r2SCAN meta-GGA run on ordered Sn0.025Ge0.625Si0.35 in P-4 finished: crystallographic density Dx = 4.39 g/cc, formation energy ΔEcp relative to the most competing phases = 18 meV atom⁻¹, cohesive energy Ec = 4.12 eV atom⁻¹
r2SCAN meta-GGA run on titanium carbosilicide in P6_3/mmc finished: net magnetic moment μ = 0.0 μB/atom
r2SCAN+rVV10 run on Ag4 In2 Mg13 Pb1 Te20 in I-4, (100) surface finished: surface energy γ = 0.6 J/m²
HSE06 hybrid DFT run on MnGeO3 in I41/a finished: computed band gap = 2.6 eV